Computed values

According to r2SCAN ΔSCF, a Zn atom (neighbours O at 1.91, 1.91 and 2.08 Å; H at 1.68 Å; nearest metal Ga at 3.12 Å; 1.68 Å from the defect) at interstitial H (charge -1; as H on metal; nearest metals Zn at 1.7 Å, In at 1.9 Å, In at 3.4 Å, Zn at 3.5 Å and Ga at 3.5 Å) in low-density a-InGaZnO₄ model with ρ = 4.75 g·cm⁻³ (remark: not checked against measurements; a learned potential made the glass; usually not the lowest form at this charge; includes a lasting rearrangement of the glass; without the cell's charged background, about 0.2 eV higher per unit of positive charge) has a Zn 2p XPS binding energy shift vs. the mean over Zn atoms in the defect-free film of -0.62 eV.